Simulation summary

rhombohedral Sr3Bi2S4Te2 [R-3m] | r²SCAN+D4 | ΔH_f -1.5 eV atom⁻¹
orthorhombic Sc3InAl2N6 [Amm2] | PET-MAD-S 1.6 (machine-learned potential) | ΔH_f -1.5 eV atom⁻¹